the product complex of the gas-phase ligand exchange CoCl2 + Zn(C2H5)2 → Co(C2H5)Cl + Zn(C2H5)Cl, quartet; ωB97X-D3(BJ); Co–Cl separation for the bond that undergoes scission in the reaction: 2.33 Å; Mayer bond index of the Co-Cl bond that the reaction cleaves: 0.53; Zn–C separation for the bond that undergoes scission in the reaction: 4.98 Å; Mayer bond index of the Zn-C bond that the reaction cleaves: 0.00; separation of the cobalt and carbon atoms between which the reaction forms a bond: 1.96 Å; Co-C MBO (bond formed on reaction): 1.05